{"formula": "bare AlN(10-10) surface", "case": "surface Al atom (bonded to H and 3 N; 0.1 Å above the adsorbate-free surface's top heavy atom; one of 2 alike) beside reacted trisilylamine (split into H7NSi3 (on N) and 2 × H (on Al)), adsorbed at an areal density of 1.08/nm²", "xc": "HSE06 ΔSCF on r2SCAN+rVV10 geometries", "remark": "its lab check passed, but had no case like this; its calibration, in a metal, may not carry over; other products may be lower", "Al 2p3/2 binding energy (referenced to the vacuum level of the adsorbate-free surface, calibrated to one measured line) [eV]": 77.79}